First-principles data

MACE-MPA-0 (machine-learned potential) predicts that TiAu4Al in Cmmm has a ΔHf of -0.39 eV atom⁻¹.
DFT (LDA) gives In2SeI4 in I4/mmm, #139 a ΔHf of -0.48 eV atom⁻¹.
hybrid DFT (HSE06) gives Sn2Mo2SSe7 in P3m1, #156 (remark: doubtful: it includes the strain energy of another functional's geometry) a ΔHf of -0.29 eV atom⁻¹.
DFT-PBEsol predicts that MgCd2Sn2Te5 (magnesium cadmium tin telluride) in I-4m2, #119 has a ΔHf of -0.28 eV atom⁻¹.
DFT (r2SCAN) gives Hg4Se2STe in Pm, #6 a ΔHf of -0.21 eV atom⁻¹.
SOGGA predicts that In3BAs3Sb in Pm, #6 has a ΔHf of 0.17 eV atom⁻¹.
rev-vdW-DF2 gives ZrWSSe3 in P3m1, #156 a ΔHf of -0.90 eV atom⁻¹.
rev-vdW-DF2 gives InGaAs2 (indium gallium arsenide) in Cm, #8 (remark: doubtful: it includes the strain energy of another functional's geometry) a ΔHf of -0.21 eV atom⁻¹.
DFT (r2SCAN) gives LaSb2O4I in P4/mmm, #123 a ΔHf of -2.02 eV atom⁻¹.
hybrid DFT (HSE06) predicts that Zr4SeS in C2/m, #12 has a ΔHf of -1.14 eV atom⁻¹.
PET-MAD-S 1.6 (machine-learned potential) predicts that AgGaSiSe4 in I-4 has a ΔHf of -0.54 eV atom⁻¹.
r²SCAN+rVV10 gives WPtS3Te in P3m1, #156 a ΔHf of -0.37 eV atom⁻¹.
hybrid DFT (HSE06) gives NaSrScF6 (sodium strontium scandium fluoride) in P312, #149 a ΔHf of -3.87 eV atom⁻¹.
DFT-PBEsol gives PbSbO2F in P21/m, #11 a ΔHf of -1.59 eV atom⁻¹.
hybrid DFT (HSE06) gives Ti3TaN (titanium tantalum nitride) in Pm-3m, #221 (remark: doubtful: it includes the strain energy of another functional's geometry) a ΔHf of -0.82 eV atom⁻¹.
DFT-PBEsol predicts that AgCuHgSiSe4 in I-4 has a ΔHf of -0.25 eV atom⁻¹.
vdW-DF-cx gives Bi3InSe3Te3 in R3m, #160 (remark: doubtful: it includes the strain energy of another functional's geometry) a ΔHf of -0.34 eV atom⁻¹.
rVV10 gives ZrTiTe4Br4 in C2, #5 a ΔHf of -0.96 eV atom⁻¹.
r²SCAN+SOC predicts that CsRbCa2Sb2 (cesium rubidium calcium antimonide) in P4mm, #99 has a ΔHf of -1.01 eV atom⁻¹.
DFT (r2SCAN) predicts that Sr2YScPt4Zn2 in C222, #21 has a ΔHf of -0.95 eV atom⁻¹.
hybrid DFT (HSE06) predicts that Ba2GaVO6 (barium gallium vanadium oxide) in Fm-3m, #225 (remark: doubtful: it includes the strain energy of another functional's geometry) has a ΔHf of -2.52 eV atom⁻¹.
DFT-PBEsol gives Be2SnZn2Se5 (beryllium tin zinc selenide) in Imm2, #44 a ΔHf of -0.57 eV atom⁻¹.
DFT-PBEsol predicts that CsNaPdH2 (cesium sodium palladium hydride) in R3m, #160 has a ΔHf of -0.15 eV atom⁻¹.
rev-vdW-DF2 gives CaPtZn2 intermetallic in P4/mmm, #123 a ΔHf of -0.39 eV atom⁻¹.